Computed values

[r²SCAN] orthorhombic TiMoAl2 (No. 47): formation energy from the elements = -0.36 eV per atom